Calculated properties

Task: estimate the optB88-vdW//r2SCAN+rVV10 result for the reaction [C4H9S]* + Ru(EtCp)2 → EtCp* + [C4H9S]Ru(EtCp) (Ru(EtCp)2 = bis(ethylcyclopentadienyl)ruthenium) at a full inhibitor layer of butanethiol (bound by BuSH + OH* → C4H9S* + H2O; 3.8 per nm²) on disordered RuO2 layer on Ru(0001), with 3.8 OH per nm² (a model of ruthenium's native oxide) (1.57 nm² cell) (remark: not checked against measurements; its electronic state is in doubt; one patch of a glass that a learned potential made).
Answer: ΔE, separated reactants → separated products 3.30 eV

Q: What does rev-vdW-DF2//r2SCAN+rVV10 give for the reaction Ru(dmbd)(CO)2* + H2 → Ru(dmbd)(CO)(H2)* + CO on Si(100)-(2×1), with one H on each dimer atom, carrying the product of Ru(dmbd)(CO)3 → Ru(dmbd)(CO)2* + CO (1.18 nm² cell) (remark: not checked against measurements; other bonds change too)?
A: The ΔE‡ (from the adsorbed state) is 1.91 eV, the ETS relative to the separated reactants is 1.84 eV, the reaction energy from the separated reactants to the adsorbed products is 1.75 eV, the ΔE, separated reactants → separated products is 1.99 eV and the desorption energy E_des of the gas-phase product is 0.23 eV.

Task: estimate the r2SCAN+rVV10 result for the reaction MoO2Br2 → MoOBr2* + O* on distorted cubic TaN(100), bare (in-plane cell area 1.54 nm²) (remark: not checked against measurements; a structure isn't fully relaxed; other bonds change too; the ideal slab's distortion is peculiar to this cell; the product is barely a minimum).
Answer: reaction energy from the separated reactants to the adsorbed products -5.53 eV

Q: What does r2SCAN+rVV10 give for the reaction [C4H9S]* + Ru(tmm)(CO)3 → [C4H9S]Ru(tmm)(CO)2* + CO (Ru(tmm)(CO)3 = tricarbonyl(trimethylenemethane)ruthenium) at a full inhibitor layer of butanethiol (bound by BuSH → C4H9S* + H*; 0.7 per nm²) on dried a-SiO2 with strained, exposed Si sites and 1.4 free OH/nm² (in-plane cell area 1.45 nm²) (remark: not checked against measurements; an unconfirmed saddle; one patch of a glass that a learned potential made; the slab has a lower form)?
A: The ETS relative to the separated reactants is 1.13 eV.

Q: What does rev-vdW-DF2//r2SCAN+rVV10 give for the reaction O-H* + Hf(NMe2)4 → O-Hf(NMe2)3* + HNMe2 (Hf(NMe2)4 = tetrakis(dimethylamido)hafnium) at a full inhibitor layer of imidazole (bound by imidazole + OH* → C3H3N2* + H2O; 3.3 per nm²), less one molecule per cell, on non-crystalline HfO2 with 6.7 surface OH groups per square nanometer (in-plane cell area 1.19 nm²) (remark: not checked against measurements; one patch of a glass that a learned potential made)?
A: The reaction energy from the separated reactants to the adsorbed products is -1.41 eV and the ΔE, separated reactants → separated products is -0.91 eV.

Q: What does transition-state theory on r2SCAN+rVV10 give for the reaction Mo(C6H6)(C6H6·H)* + H2 → MoH(C6H6)* + C6H6·H2 on amorphous Ta2O5 at an OH density of 4.7 per nm² on which Mo(C6H6)2 has bound as O-Mo(C6H6)(C6H6·H)* by taking H from a surface O-H* (cell footprint 1.27 nm², gas pressure set to 10 Pa) (remark: not checked against measurements; one patch of a glass that a learned potential made; the slab has a lower form; with estimated vibrations)?
A: The kB T² d ln k_des/dT for the gaseous product at 250 °C is 2.10 eV, the log10(ν_des / s⁻¹) of the gaseous product at 250 °C is 18.8 and the log10 of the first-order rate constant for desorption of the gaseous product in s⁻¹ at 250 °C is -1.4.

Q: What does ωB97M-V//r2SCAN+rVV10 give for the reaction Ru(EtCp)* + H2 → RuH* + EtCpH on β-Si3N4(0001) with 6.0 OH and 6.0 NH per nm², carrying the product of O-H* + Ru(EtCp)(dmpd) → O-Ru(EtCp)* + Hdmpd (1.50 nm² cell) (remark: not checked against measurements; a lower path may exist; includes a rearrangement of the surface; the reference surface relaxed to a lower form; the slab has a lower form)?
A: The ΔE‡ (from the adsorbed state) is 1.54 eV.

Task: estimate the transition-state theory on rev-vdW-DF2//r2SCAN+rVV10 result for bis(2,4-dimethylpentadienyl)ruthenium adsorbed on bare Pt(111) slab (in-plane cell area 1.07 nm²) (remark: this method missed its lab check on desorption; its electronic state is in doubt; the adsorbed molecule has a nearly broken bond).
Answer: Arrhenius parameter Ea of molecular desorption at 250 °C 2.29 eV, common logarithm of k_des in s⁻¹ for the molecularly adsorbed species leaving intact at 150 °C -7.2, common logarithm of k_des in s⁻¹ for the molecularly adsorbed species leaving intact at 250 °C -2.0, common logarithm of k_des in s⁻¹ for the molecularly adsorbed species leaving intact at 350 °C 1.5 and common logarithm of k_des in s⁻¹ for the molecularly adsorbed species leaving intact at 450 °C 4.1